{"formula": "zinc blende SiC", "case": "Bi_C, in the q = +1 charge state", "xc": "PBEsol (partly with r²SCAN force constants) + T-matrix", "remark": "not checked against measurements; the defect's scattering is probably a little low; a charged defect's resonance can depend on the cell's size", "lowest resonant phonon-scattering frequency (sharp or broad, from the scattering phase shifts) [THz]": 2.9}
{"formula": "monoclinic Ga₂O₃", "case": "Na_Ga, octahedral Ga site, -2 charge state", "xc": "HSE06 (partly with r²SCAN force constants) + T-matrix", "remark": "not checked against measurements; the defect's scattering is probably a little low; a charged defect's resonance can depend on the cell's size", "lowest resonant phonon-scattering frequency (sharp or broad, from the scattering phase shifts) [THz]": 5.3}
{"formula": "zinc blende GaAs", "sg": "F4̄3m", "case": "Si_Ga, in the q = +1 charge state", "xc": "HSE06 (partly with r²SCAN force constants) + T-matrix", "remark": "not checked against measurements; the defect's scattering is probably a little low; a charged defect's resonance can depend on the cell's size", "lowest resonant phonon-scattering frequency (sharp or broad, from the scattering phase shifts) [THz]": 3.6}